Calculated properties

DFT (PBEsol) run on fcc Pd finished: formation energy = 0.00 eV/atom
DFT (r2SCAN) run on cubic Mn17Fe12 in I-43m, no. 217 finished: net magnetic moment = 0.21 μB/atom
DFT (r2SCAN) run on HfNb2C3 in P-3m1 finished: volume = 11.6 Å³/atom
r²SCAN+rVV10 run on orthorhombic NaZnSb2(012) surface in Pmmn, no. 59 finished: surface energy = 0.48 J/m2
DFT (r2SCAN) run on dolomite-type SrSn(BO3)2 in R-3, no. 148 finished: density = 4.51 g/cm³, energy above competing phases = -17 meV/atom, cohesive energy = 6.07 eV/atom
Boltzmann equation in r²SCAN+U run on magnesiochromite (MgCr2O4) finished: share of the lattice thermal conductivity that is tunnelling between modes at 300 K by the Boltzmann equation in r2SCAN+U = 1.27 %, mean width of the phonons, as a share of their frequency, at 300 K by the Boltzmann equation in r2SCAN+U = 0.43 %
r²SCAN+rVV10 run on tetragonal NdSbTe in P4/nmm, no. 129 finished: formation energy = -1.41 eV/atom
DFT (r2SCAN) run on cubic V6AlGe in Pm-3, no. 200 finished: bulk modulus = 184 GPa